DFT results

## calcite calcium carbonate in #167, ε$_{biax}$ = +1.6% in the (0001) plane
DFT-PBEsol results
strain normal to the (0001) plane: -2.201 %

## wurtzite AlN in P63mc, -2.25% biaxial strain in the (0001) plane
DFT-PBEsol results
strain normal to the (0001) plane: 1.286 %

## α-GeTe in R3m, -1.2% biaxial strain in the (0001) plane
DFT (r2SCAN) results
strain normal to the (0001) plane: 1.480 %

## delafossite CuRhO$_{2}$, ε$_{biax}$ = +0.8% in the (0001) plane
DFT (r2SCAN) results
strain normal to the (0001) plane: -0.582 %

## Ti2InC in P63/mmc, +2% biaxial strain in the (0001) plane
DFT-PBEsol results
strain normal to the (0001) plane: -0.888 %

## magnesium germanium nitride in #160, ε$_{biax}$ = +2.4% in the (0001) plane
DFT-PBEsol results
strain normal to the (0001) plane: -0.933 %

## CaMg$_{2}$Sb$_{2}$ in #164, ε$_{biax}$ = +1% in the (0001) plane
DFT-PBEsol results
strain normal to the (0001) plane: -0.673 %

## L1₁-ordered PtCu, ε$_{biax}$ = +1% in the (0001) plane
DFT-PBEsol results
strain normal to the (0001) plane: -0.835 %

## trigonal magnesium antimonide, ε$_{biax}$ = +1.5% in the (0001) plane
DFT (r2SCAN) results
strain normal to the (0001) plane: -0.755 %

## osmium in #194, ε$_{biax}$ = +1.6% in the (0001) plane
DFT-PBEsol results
strain normal to the (0001) plane: -0.856 %

## ordered In$_{0.5}$Al$_{0.5}$P$_{0.5}$As$_{0.5}$ in #156, ε$_{biax}$ = -1.2% in the (0001) plane
DFT-PBEsol results
strain normal to the (0001) plane: 0.641 %

## Cu$_{2}$Al$_{3}$ in #164, ε$_{biax}$ = -2% in the (0001) plane
DFT-PBEsol results
strain normal to the (0001) plane: 0.906 %